A vacancy of S next to interstitial H in 2H-WS2 (space group P63/mmc) (2H polytype, at the measured lattice, charge -1, C3v symmetry) was studied in r²SCAN (remark: the ground state's spin is unsure), where its ⟨d(H–W)⟩ over 3 W neighbors of the defect H equals 2.032 Å and its net spin magnetic moment equals 2 Bohr magnetons.